DFT results

PBEsol on r²SCAN+rVV10 geometries predicts that a rutile cell of 16 TiO2 formula units in which 1 Ga and 1 Sb occupy Ti sites (lowest arrangement found, stress-free, space group Fmm2, the ideal rutile cell's axes a ≤ b) (remark: not checked against measurements) has a mean Z*_aa(Ga) of 3.96 e, an avg. Ga Born effective charge (BEC, bb component) of 3.96 e, an average dynamical effective charge of gallium in the c direction of 3.97 e, a mean Z*_aa(O) of -2.96 e, an avg. O Born effective charge (BEC, bb component) of -2.96 e and an average dynamical effective charge of oxygen in the c direction of -3.57 e.